We ran PBE+D3(BJ) on neutral V$_\text{S}$ (site 1 of 3) in NbMo$_{2}$S$_{3}$Se$_{3}$ [P3m1] (36-atom simulation cell) and found that its density of states within about 0.4 eV of the Fermi level is 0.254 states/eV per atom.
When ordered Ga$_{0.5}$Al$_{0.5}$Bi [P3m1] (at a (0001) biaxial strain of +2%) is calculated with PBEsol, the density of states within about 0.4 eV of the Fermi level is 0.094 states/eV per atom.
When neutral V$_\text{Ge}$ (site 3 of 3) in Si$_{2}$CGe [P3m1] (36-atom simulation cell) is calculated with GFN1-xTB (tight binding), the density of states within about 0.4 eV of the Fermi level is 0.120 states/eV per atom.
We ran PBEsol on a neutral C-on-N antisite (next to 3 Nb and 3 Ta) in TaNbCN [P3m1] (32-atom cell) and found that its density of states within about 0.4 eV of the Fermi level is 0.363 states/eV per atom.
When Cu6GaSn [P-6m2] is calculated with WC, the density of states within about 0.4 eV of the Fermi level is 0.306 states/eV per atom.
We ran LAK on HfTaW$_{2}$O$_{8}$ [P$\bar{1}$] and found that its density of states within about 0.4 eV of the Fermi level is 0.396 states/eV per atom.
We ran r²SCAN on VMoGe4 [P21/m] and found that its density of states within about 0.4 eV of the Fermi level is 0.429 states/eV per atom.
We ran PBEsol on In$_\text{Sn}$ in TiSnSe [P3m1] (In doping level: 25%) and found that its density of states within about 0.4 eV of the Fermi level is 0.617 states/eV per atom.
When AlB$_{3}$P$_{2}$Sb$_{2}$ [Cmm2] is calculated with optB88-vdW, the density of states within about 0.4 eV of the Fermi level is 0.040 states/eV per atom.
When Ga$_\text{Al}$ (site 1 of 3) in ZnAl$_{6}$ [R$\bar{3}$m] (site fraction 1/24) is calculated with LAK, the density of states within about 0.4 eV of the Fermi level is 0.314 states/eV per atom.
When neutral V$_\text{S}$ (site 4 of 4) in NbWMo$_{2}$S$_{8}$ [Pmm2] (24-atom simulation cell) is calculated with r²SCAN+rVV10, the density of states within about 0.4 eV of the Fermi level is 0.217 states/eV per atom.
When Cd substituting for In (site 3 of 5) in La3In8Pb [Pmmm] (6.25% Cd) is calculated with LAK (remark: doubtful), the density of states within about 0.4 eV of the Fermi level is 0.444 states/eV per atom.
We ran LDA on Ga$_\text{Ge}$ in GeSi$_{3}$C$_{3}$Sn [P3m1] (site fraction 1/4) (remark: doubtful) and found that its density of states within about 0.4 eV of the Fermi level is 0.139 states/eV per atom.
When LuTe [P6$_{3}$/mmc] is calculated with PBE, the density of states within about 0.4 eV of the Fermi level is 0.685 states/eV per atom.
When Bi$_\text{Se}$ in 1T-PtSe$_{2}$ (+1.6% biaxial strain in the (0001) plane, 1/18 doping) is calculated with rSCAN, the density of states within about 0.4 eV of the Fermi level is 0.225 states/eV per atom.
We ran BLYP on Pt$_\text{Ni}$ in Mo$_{6}$RuNi [Pm$\bar{3}$] (site fraction 1/4) and found that its density of states within about 0.4 eV of the Fermi level is 1.110 states/eV per atom.